Simulation summary

- α-PbO2-type TiO2 with 1 Sr for Ti and 1 O vacancy in 8 formula units, lowest arrangement found, stress-free, space group P1: r2SCAN+rVV10 (remark: not checked against measurements; the α-PbO2-type cell is probably only metastable; the α-PbO2-type cell is partly reconstructed; the α-PbO2-type cell's phonons weren't tested) mean bond length of Ti 1.920 Å, effective coordination number of Ti 5.1, mean bond length of Sr 2.528 Å, effective coordination number of Sr 7.5
- reaction Ni(Me-amd)2* → Ni(CH3NC(CH2)NCH3)(Me-amd)* + H* on Si-terminated NiSi2(111), Me-amd: N,N'-dimethylacetamidinate: rev-vdW-DF2 (remark: this method puts whole depositions too far uphill) reaction energy (each species adsorbed separately) 0.14 eV
- outward hopping of N atoms at the NiSi(111) surface with Ni/Si termination, axes b < a < c, the most weakly bound atom of an adsorbed layer of 10.4 N atoms/nm² (8 per cell), with the others left on the surface, from its most stable site 2.15 to 4.3 Å deep to that up to 2.15 Å deep: r2SCAN+rVV10 + harmonic transition-state theory on rescaled rev-vdW-DF2 geometries and vibrations (remark: not checked against measurements; a whole plane shifted sideways, so it may depend on the slab's size) log10 of the rate constant in s⁻¹ (200 °C) 3.9, log10 of the rate constant in s⁻¹ (300 °C) 5.5, log10 of the rate constant in s⁻¹ (400 °C) 6.6
- gas-phase dissociative electron attachment e⁻ + SiMe(OH) → Si(OH)⁻ + CH3: PBE0-D3(BJ)//ωB97X-D3(BJ) (remark: not checked against measurements) thermochemical threshold energy at 0 K 2.56 eV
- H-covered Ge(001)-2×1, with one Sn atom as the first atom's partner in its dimer, reaction H* + H* → H2(g) (recombinative desorption) at neighbouring atoms of two dimers in one row (Ge-H and Ge-H), 2.56 nm² cell: r2SCAN+rVV10 zero-point correction to the activation barrier -0.09 eV, zero-point correction to the reaction energy (to the separated products) -0.14 eV
- amorphous SiO2 film with W(110) top and bottom electrodes and 1.8 × 10¹⁴ cm⁻² of extra oxygen, O atom (bonded to 1 Si at 1.64 Å and 2 W at 2.18 Å; 1.7 Å into the amorphous SiO2 from the electrode's outer plane) in a stack: r2SCAN ΔSCF (remark: atoms' shifts narrowly missed their lab check; one small model of the interface; the stack has a lower, rebuilt form; the oxide's binding energies are probably too high) core-level O 1s binding energy (from the Fermi level, calibrated to one measured line) 531.22 eV
- NH2* + O* -> NH* + OH* on Rh (211): rev-vdW-DF2 (remark: not checked against measurements) reaction energy (each species adsorbed separately) 0.08 eV
- monolayer InSe on a polar monolayer of α-In2Se3-type Ga2Te3, 1×1 on 1×1 cells, the polar layer strained to fit, the polar layer's dipole away from InSe, which lies on its sixfold side: optB86b-vdW (remark: not checked against measurements; rough, as the gap is nearly or fully closed) calculated band gap 0.01 eV